{"formula": "CdCl2", "sg": "P-4m2", "case": "sheet, 5 layers", "xc": "r2SCAN+D3(BJ)", "mean nearest-neighbour (NN) spacing [Å]": 2.481}
{"formula": "CsReN2F2(0 0 1)", "sg": "No. 15", "case": "6.1 Å thick film", "xc": "GGA-PBEsol", "mean nearest-neighbour (NN) spacing [Å]": 1.979, "film thickness (nucleus to nucleus) [Å]": 5.364, "minimum atomic pair distance r_min [Å]": 1.702}
{"formula": "TiNiGe", "sg": "Pnma", "case": "(100) surface, 6.1 Å film", "xc": "LDA", "mean nearest-neighbour (NN) spacing [Å]": 2.323, "film thickness (nucleus to nucleus) [Å]": 5.279, "minimum atomic pair distance r_min [Å]": 2.237}
{"formula": "β-NaFeO2-type LiGaS2(1 1 0)", "case": "10.1 Å thick film", "xc": "GGA-PBEsol", "mean nearest-neighbour (NN) spacing [Å]": 2.266, "film thickness (nucleus to nucleus) [Å]": 10.15, "minimum atomic pair distance r_min [Å]": 2.169}